DFT results

crystal; space group; system; method; remark; result
trigonal CGeHfSn; P3m1; -; DFT-LDA; -; mean density of states in a window of roughly ±0.2 eV centred on EF 0.492 states/eV per atom
tetragonal Al₄CoNi₂Pt; P4/mmm; -; WC; -; mean density of states in a window of roughly ±0.2 eV centred on EF 0.475 states/eV per atom
tetragonal Co₃FeNi₃Pd; P4̄m2; ε_[001] = +1.2%, uniaxial; PW91; -; "mean density of states in a window of roughly ±0.2 eV centred on EF 1.117 states/eV per atom; spin polarisation near the Fermi level -69.53 %; maximum local spin moment 2.620 μ_B"
trigonal ReSe₄Sn; P3m1; under 1 GPa; rev-vdW-DF2; -; "mean density of states in a window of roughly ±0.2 eV centred on EF 0.497 states/eV per atom; spin polarisation near the Fermi level 54.33 %; maximum local spin moment 0.835 μ_B"
orthorhombic AlCsSTe; Pmm2; -; DFT (PBEsol); -; mean density of states in a window of roughly ±0.2 eV centred on EF 0.093 states/eV per atom
Cd3PBi; P3m1; at 2 GPa; revPBE+D3(BJ); -; mean density of states in a window of roughly ±0.2 eV centred on EF 0.302 states/eV per atom
tetragonal Ge₂Zn₃; P4/mbm; -; rSCAN; -; mean density of states in a window of roughly ±0.2 eV centred on EF 0.357 states/eV per atom
NaFe2O3; P-3m1; -; DFT (PBEsol); "not the ground state; doubtful"; "mean density of states in a window of roughly ±0.2 eV centred on EF 0.405 states/eV per atom; spin polarisation near the Fermi level -80.54 %"
rhombohedral GST124 (GeSb₂Te₄); R3̄m; +1% biaxial strain in (0001), no Poisson relaxation; DFT (PBEsol); doubtful; mean density of states in a window of roughly ±0.2 eV centred on EF 0.328 states/eV per atom
tetragonal AgAuSb; P4/nmm; lattice parameters set to AuCuSb values; PW91; -; mean density of states in a window of roughly ±0.2 eV centred on EF 0.290 states/eV per atom
cubic Ca₃Pb; Pm3̄m; +1% isotropic strain within the (110) plane; WC; doubtful: the average over energy may be far from the value at the Fermi level itself, and can even change the other way; "mean density of states in a window of roughly ±0.2 eV centred on EF 0.750 states/eV per atom; ⟨vF⟩ 1.691 10⁵ m/s"
Pd3Ru2PtSi3; Amm2; +1% biaxial strain in the (001) plane; DFT (PBEsol); -; "mean density of states in a window of roughly ±0.2 eV centred on EF 0.541 states/eV per atom; strain-induced change in total energy 1.489 meV atom⁻¹; mean in-plane stress σ∥ (positive = tensile) 1.919 GPa"
trigonal AsBrCuMn; P3m1; under 4 GPa; DFT-LDA; -; "mean density of states in a window of roughly ±0.2 eV centred on EF 0.336 states/eV per atom; ⟨vF⟩ 3.441 10⁵ m/s; spin polarisation near the Fermi level 40.79 %; maximum local spin moment 3.998 μ_B"
NiCuAl3; P3m1; +3.6% shear strain between [1-100] and [0001]; DFT (PBEsol); -; "mean density of states in a window of roughly ±0.2 eV centred on EF 0.201 states/eV per atom; strain-induced change in total energy 4.807 meV atom⁻¹; stress in shear 3.077 GPa"
Mg2GeHgO4; R3m; -; AM05; -; mean density of states in a window of roughly ±0.2 eV centred on EF 0.192 states/eV per atom
TaWSe2Te2; P-6m2; -; SCAN; -; mean density of states in a window of roughly ±0.2 eV centred on EF 0.538 states/eV per atom
monoclinic AsGaInSb; C2/m; under 2 GPa; DFT (PBE); -; mean density of states in a window of roughly ±0.2 eV centred on EF 0.370 states/eV per atom
NiAs-type titanium arsenide; -; -; DFT-LDA; -; "mean density of states in a window of roughly ±0.2 eV centred on EF 0.861 states/eV per atom; ⟨vF⟩ 2.558 10⁵ m/s"
β′-AgZn; Pm-3m; -; DFT (PBE); -; "mean density of states in a window of roughly ±0.2 eV centred on EF 0.252 states/eV per atom; ⟨vF⟩ 13.92 10⁵ m/s"
PbSnGe2; P-4m2; -; optB86b-vdW; -; mean density of states in a window of roughly ±0.2 eV centred on EF 0.131 states/eV per atom
NbMoS4; P-6m2; -; PBE+D2; -; mean density of states in a window of roughly ±0.2 eV centred on EF 0.429 states/eV per atom
hexagonal GePbV₆; P6̄m2; -; DFT (PBEsol); -; mean density of states in a window of roughly ±0.2 eV centred on EF 1.253 states/eV per atom
HfV2N3; P-3m1; -; DFT (PBE); -; mean density of states in a window of roughly ±0.2 eV centred on EF 0.706 states/eV per atom
rhombohedral C₂HfTi; R3̄m; -; DFT (PBE); -; mean density of states in a window of roughly ±0.2 eV centred on EF 0.147 states/eV per atom